Computed values

Formula & Space group & System & Method & Remark & Result \\
\hline
YMgB4 & P6/mmm & 1 + 1 superlattice & DFT-LDA & - & volume 10.4 Å3/atom \\
Nb2MoZn & P4/mmm & -0.75% uniaxial strain along [110] & GGA-PBEsol & doubtful & mean Fermi speed 4.090 10⁵ m/s \\